Calculated properties

According to PET-OMat-S (machine-learned potential), CoWAs<sub>2</sub> in No. 194 has a formation energy of -0.1 eV/atom.
At the r²SCAN level, Be<sub>2</sub>ZnCd<sub>2</sub>SSe<sub>4</sub> in No. 8 (P1 order with 50% unlike pairs) shows a formation energy of -0.8 eV/atom.
According to HSE06+D3(BJ), NbWMoSe<sub>6</sub> in No. 8 has a formation energy of -0.8 eV/atom.
According to DFT-LDA, Ti<sub>2</sub>V<sub>3</sub>N<sub>5</sub> in No. 187 (remark: doubtful: it includes the strain energy of another functional's geometry) has a formation energy of -1.6 eV/atom.